Compound, Case, Method, Remark, Result
AlCl3 on an a-SiO2 slab with surface densities of 2.1 trimethylsiloxy and 2.1 OH per nm², "coverage 0.69 per nm², intact", rev-vdW-DF2//r²SCAN+rVV10, "not checked against measurements; distant slab atoms move, so it may depend on the cell's size; one small patch, and a learned potential made the glass; the surface is metastable, as it has a lower form", adsorption energy (against half a free Al2Cl6 molecule) -0.84 eV
amorphous HfO2 with 6.7 OH per nm², "HfI4 adsorbed on a full inhibitor layer of butylphosphonic acid (bound by BuPO3H2 + OH* → PC4H10O3* + H2O; 3.3 per nm²), 1.19 nm² cell", ωB97M-V//r²SCAN+rVV10, not checked against measurements; one patch of a glass that a learned potential made, molecular adsorption energy (negative if bound) -0.74 eV
the aqueous cleavage of the Si-N bond of Si(NH2)3-NHBH2 (a cluster model of SiBN) by HF2⁻, "3 further explicit waters, etchant at 1 mol/L, associative path", PBE0-D3(BJ)/SMD//B3LYP-D4, "this method missed its lab check; probably overstates the barrier, as another protonated group would leave first; a lower path may exist; ωB97M-V's Si-N barriers are far below those from measured etch rates", "Gibbs energy barrier at 25 °C (largest rise from the reactants or any minimum reached first) 91.7 kJ/mol; log10 of the Eyring rate per bond in s⁻¹ (25 °C, 1 mol/L of etchant) -3.3"
H3O⁺-promoted hydrolysis of the Si–N bond of the Si3N4 model cluster Si(NH2)F2-NHSiH3 in water, "3 further explicit waters, etchant at 1 mol/L, associative path", DLPNO-CCSD(T)/CBS//B3LYP-D4 plus ωB97M-V/SMD solvation, "this method missed its lab check; probably overstates the barrier, as another protonated group would leave first; ωB97M-V's Si-N barriers are far below those from measured etch rates", "Gibbs energy barrier at 25 °C (largest rise from the reactants or any minimum reached first) 44.1 kJ/mol; log10 of the Eyring rate per bond in s⁻¹ (25 °C, 1 mol/L of etchant) 5.1"
reduced-density amorphous InGaZnO4 (ρ = 5.53 g cm⁻³), "O atom (bonded to 1 In, 1 Ga and 1 Zn; 3.84 Å from the defect) at interstitial H (charge -1; as H on metal; nearest metals Zn at 1.7 Å, In at 1.9 Å, Zn at 3.0 Å, Ga at 3.3 Å and Ga at 3.5 Å)", r2SCAN meta-GGA, "not checked against measurements; a learned potential made the glass; usually not the lowest form at this charge; without the cell's charged background, about 0.2 eV higher per unit of positive charge; with the core hole its sign may differ", initial-state O 1s binding-energy shift (relative to its element's mean in the defect-free film) -0.36 eV; initial-state O 1s binding-energy shift (relative to the same atom without the defect) 0.01 eV
amorphous Ta2O5 film surface with an areal OH density of 4.7/nm², "tricarbonyl(trimethylenemethane)ruthenium adsorbed, 1.27 nm² cell, gas at 10 Pa", transition-state theory on r²SCAN+rVV10, not checked against measurements; one patch of a glass that a learned potential made; the slab has a lower form, "log10 of the equilibrium fractional coverage by the intact molecule, ignoring reactions (250 °C) -5.1"
a-HfO2/a-SiO2 between TiN(001) electrodes with 1.7 extra O atoms per nm², Hf atom (bonded to 5 O at 1.97 to 2.27 Å and 1 N at 2.17 Å; 2.2 Å into the amorphous HfO2 from the electrode's outer plane) in a stack, r2SCAN meta-GGA, one small model of the interface, Bader charge of Hf (ground state) 2.61 e; gain of electrons on the atom with a core hole (in the bands within about 1 eV of the Fermi level) 0.51
MoOCl4(ads) on clean Ir(111), "coverage 0.98 per nm², intact", r²SCAN+rVV10, "this method missed its lab check; partly dissociated, with a bond stretched by over 18%; at best metastable, as a reacted form is lower in r2SCAN+rVV10", adsorption energy (negative if bound) -3.45 eV